{"formula": "Ta at the fcc Cu Σ27(115)[1-10] symmetric tilt grain boundary", "case": "substituting for Cu 2.0 Å from the boundary plane, one solute atom per 1.00 nm²", "xc": "r2SCAN meta-GGA", "remark": "this method missed its lab check", "segregation energy from substitutional solution in bulk copper (negative when the solute is bound) [eV]": -0.13}